Calculated properties

DFT (r2SCAN) run on Fe10AlB3(111) surface in Fm-3m finished: surface energy = 2.35 J/m²
r2SCAN+rVV10 run on Bi2TiO5(100) surface in Cmc21 finished: surface energy = 0.89 J/m²